Calculated properties

| Compound | System | Method | Remark | ⁶⁹Ga isotropic hyperfine coupling [MHz] | Anisotropic part (A∥ − a_iso)/2 of the ⁶⁹Ga hyperfine interaction [MHz] |
|---|---|---|---|---|---|
| GaN (gallium nitride) | (S_{N} + V_{Ga}) complex, charge -1, spin 1/2, about C1 symmetry, nucleus: Ga with 3 N at 1.92 to 1.94 Å and 1 S at 2.27 Å, 5.27 Å from the atom with the most spin | PBEsol on HSE06 geometries | the isotropic part lacks core polarization | 9.37 | 2.67 |